gaseous SiMe2(OMe)2, name: dimethoxydimethylsilane
functional: binary-encounter-Bethe (BEB) theory on G0W0 levels//ωB97X-D3(BJ)
remark: not checked against measurements
E(σ_max) for electron-impact ionization: 78 eV